DFT results

At the GGA-PBEsol level, ordered Zn0.25Hg0.75Te (Amm2, orthorhombic) shows a ΔHf of -0.22 eV per atom.
According to HSE, Hf4Ni3Zn (P4/mmm) has a calculated electronic band gap of 0.00 eV.
According to r2SCAN+D3(BJ), C7H6P2 (P21, monoclinic) has a volume of 11.7 Å^3/atom.
At the r2SCAN+rVV10 level, TiMoSe2Te2 (P3m1, trigonal) ((0001) plane strained biaxially by +0.8%) shows a calculated electronic band gap of 0.00 eV.